- structurally rearranged fluorine-bearing amorphous HfO2 with 2.5 oxygen atoms per square nanometer each replaced by 2 F, 1.20 nm² cell: r2SCAN+rVV10 (remark: a rebuilt layer, which a real surface needn't reach; one patch of a glass that a learned potential made; the slab may be too thin) q_Hf from Bader analysis before modification, averaged over surface Hf that will bond to 2 added F 2.71 e, mean net atomic charge (Bader) after modification, surface Hf with 2 added F neighbors 2.77 e, mean bond length before surface modification of the Hf–F and Hf–O backbonds that stay unbroken (surface Hf that binds 2 of the added F atoms) 2.104 Å, mean bond distance ⟨r⟩ after surface treatment for the surviving backbonds to F and O of a surface Hf atom with 2 newly attached F 2.111 Å
- fluorinated m-ZrO2(001), 7.5 bridging F nm⁻², after an uptake of 5.6 HF nm⁻², 1.07 nm² cell: r2SCAN+rVV10 (remark: a rebuilt layer, which a real surface needn't reach) q_O from Bader analysis before modification, averaged over surface O that will bond to 1 added H -1.19 e, mean net atomic charge (Bader) after modification, surface O with 1 added H neighbors -1.25 e, mean O–Zr back-bond length before modification, for back bonds that stay intact, surface O bonded to 1 of the added H 1.951 Å, mean bond distance from surface O carrying 1 added H to its back-bonded Zr neighbors, intact bonds, after modification 2.105 Å
- AlN(10-10) slab with 9.7 HCl per nm² adsorbed on its originally bare surface, 0.93 nm² cell: r2SCAN+rVV10 (remark: a rebuilt layer, which a real surface needn't reach) q_Al from Bader analysis before modification, averaged over surface Al that will bond to 2 added Cl 2.43 e, mean net atomic charge (Bader) after modification, surface Al with 2 added Cl neighbors 2.50 e, mean Al–N back-bond length before modification, for back bonds that stay intact, surface Al bonded to 2 of the added Cl 1.810 Å, mean bond distance from surface Al carrying 2 added Cl to its back-bonded N neighbors, intact bonds, after modification 1.932 Å